First-principles data

| formula | system | theory | remark | A_iso(¹¹⁵In) [MHz] | axial hyperfine parameter b for indium-115 (with A∥ = a + 2b) [MHz] |
|---|---|---|---|---|---|
| c-In2O3 | chromium replacing indium, charge +2, spin 1/2, on the In site with 6 O at a mean 2.19 Å, about C2 symmetry, nucleus: In with 6 O at 2.10 to 2.47 Å, 3.46 Å from the atom with the most spin, mean of 2 alike | r²SCAN on HSE06 geometries | the isotropic part lacks core polarization | 36.1 | 0.91 |
| zinc-blende InP | complex of carbon replacing phosphorus and the phosphorus vacancy, charge +1, spin 1/2, about Cs symmetry, nucleus: In with 4 P at 2.55 to 2.60 Å, 8.4 Å from the atom with the most spin, mean of 2 alike | DD-PBE0 on HSE06 geometries | this charge is never the stable one; rough, as it's sensitive to the k-mesh; the isotropic part lacks core polarization | 35.1 | 1.70 |